Computed values

YAlGe (space group Cmcm, #63)
functional: rSCAN
mean density of states in a window of roughly ±0.4 eV centred on EF: 0.271 states/eV per atom